Calculations on Li2 N9 Na1 (C2/m, monoclinic) with RPA@r2SCAN yield a ΔE_mix vs. C2/m LiN3 and C2/m NaN3 of 8.424 meV atom⁻¹.